DFT results

Calculations on the reaction O-H* + SiMe3(NHSiMe3) + H2O → O-SiMe3* + SiMe3(NH2) + H2O (first ligand exchange) on SiO₂(101) (α-cristobalite, 4.9 single silanols/nm²) (1.63 nm² supercell) with HSE06-D3(BJ)//r2SCAN+rVV10 with a ωB97M-V cluster correction (remark: r2SCAN+rVV10 missed its lab check on barriers; a lower path may exist) yield a forward barrier from the adsorbed state of 0.94 eV, an ETS relative to the separated reactants of -0.66 eV, a reverse barrier from the adsorbed products of 1.75 eV and an effective barrier with desorption included (largest climb from any state to a later one along the reaction path) of 1.58 eV.